GGA-PBEsol gives the [011] step on the (100) surface of Al [Fm-3m] (unreconstructed, one layer high, from the vicinal (3 -1 1) surface with terraces 4.3 Å wide) (remark: rough, as it depends on the slab's thickness; such dipoles came out smaller than the few measured ones) a dipole moment per step-edge period μ_step (positive for a work function decrease) of 0.040 D.